Compound  Space group  Functional  Remark  ΔH$_{f}$ [eV atom⁻¹]
PbSn$_{4}$Se$_{5}$  No. 139  r2SCAN  -  -0.46
Ge7C  P3m1  PBE  doubtful: it includes the strain energy of another functional's geometry  0.35